compound; space group; system; expt.; functional; computed electronic band gap [eV]
Mn8Ni6ZnGaSb8; F-43m; -; -; r2SCAN; 0.00
LuYMn4; F-43m; -; -; r2SCAN; 0.00
In2MoN2; P6_3/mmc; -; -; r2SCAN; 0.00
Rb5K4Pt2C4I5; C2; -; -; HSE06; 1.58
Ag5(HF2)2F8; C2/m; -; -; HSE06; 2.86
RhSbS3; Pnma; -; -; r2SCAN; 0.77
AuGeAs; R3m; spin-restricted; -; r2SCAN+rVV10; 0.61
LiLa4AlTiO10; Cmc2_1; -; -; HSE06; 4.88
Mg3Sc2Si3O12; Ia-3d; -; -; HSE06; 6.48
CuAsS; Imm2; -; -; r2SCAN; 0.00
Hf2Ta4W7; R-3m; -; -; BEEF-vdW; 0.00
Ag4O(SeO4); I-4; -; -; DD-r2SCANH with spin-orbit coupling; 1.64
cesium magnesium ferrocyanide; Fm-3m; -; -; r2SCAN; 4.62
MgAlH5; P2_1/c; -; -; HSE06; 3.74
MnInO(AsO4); P-1; -; -; r2SCAN+U+rVV10; 0.86
Mg3Co2H12; P-4m2; -; -; r2SCAN; 2.77
Lu3B5O12; Pmna; -; -; HSE06; 7.14
NiIn2GeO6; P1; -; -; r2SCAN+U; 2.07
magnesium germanium diarsenide; Pna2_1; -; -; r2SCAN+rVV10; 1.25
Ag2TaXeF11; Cm; -; -; HSE06; 2.34
Sn2MoO7; P2_1/c; -; -; r2SCAN+rVV10; 2.13
Ca2PbTe3; P4/nmm; -; -; HSE06; 1.67
Ba2MoSnAs4; Cm; -; -; r2SCAN; 0.44
Mo2CoNiPt3; Imm2; -; -; r2SCAN; 0.00
Ba2SrFeN3; R-3; -; -; r2SCAN; 0.15
MgAlSb; Cmcm; -; -; r2SCAN+rVV10; 0.00
In2SbSe5; P3m1; -; -; r2SCAN+rVV10; 0.34
BeTi2O5; Cmcm; -; -; HSE06; 4.20
λ-lanthanum orthoborate; -; -; -; HSE06; 6.67
zinc monoxide; Cmcm; -; ZnO (phase not stated): band gap 3.37 eV (direct, bulk, approximate); HSE06; 2.47
SnMoN2; P6_3/mmc; -; -; r2SCAN+rVV10; 0.00
Rb3SeS2; Pbam; -; -; HSE06; 2.41